With r2SCAN+rVV10, we obtain for a wurtzite AlN(0001) thin film sandwiched between WSi2(110) electrodes under short-circuit conditions (8 cation planes thick, tetragonal WSi2 strained to fit the film, abrupt single-domain model, polarized from bottom to top, with one N vacancy in the outermost layer at the bottom interface, one per 75 Å², neutral cell) (remark: not checked against measurements; an electrode reconstructed) a distance from the emptied site to the nearest Si (after relaxation) of 1.37 Å, a distance from the emptied site to the nearest N (after relaxation) of 2.78 Å and a distance from the emptied site to the nearest Al (after relaxation) of 1.89 Å.